Computed values

We ran r2SCAN on monoclinic HfSi$_{2}$O$_{6}$ (#15) and found that its calculated E$_{g}$ is 6.21 eV.

When the (10-10) surface of hexagonal PdPt$_{9}$ (#187) is calculated with r2SCAN, the surface formation energy is 1.73 J/m^2.

When tetragonal Hf$_{5}$Zn$_{4}$ (#139) is calculated with r2SCAN, the volume is 18.3 Å³ per atom.

We ran r2SCAN on triclinic Sr$_{10}$Mg$_{5}$WMo$_{4}$O$_{30}$ (#2) and found that its net magnetization is 0.00 μB per atom.

When monoclinic NbPt$_{3}$Si (#12) is calculated with r2SCAN, the mass per unit volume is 15.27 g/cm^3, the energy relative to competing phases is 214 meV per atom, the crystal binding energy relative to isolated atoms is 6.20 eV atom⁻¹ and the electronic density of states at the Fermi level N(E$_{F}$) is 0.51 per eV per atom.

We ran HSE06+D3 on rhombohedral (C$_{2}$N$_{2}$)(Cl$_{2}$) (#166) and found that its calculated lowest direct bandgap is 4.75 eV, its mass per unit volume is 1.67 g/cm^3 and its energy relative to competing phases is 588 meV per atom.

When tetragonal BaBe$_{5}$P$_{4}$ (#82) is calculated with r2SCAN, the K$_{0}$ is 86 GPa.

We ran r2SCAN on tetragonal Ir$_{2}$MoO$_{6}$ (#136) and found that its formation energy is -1.34 eV atom⁻¹.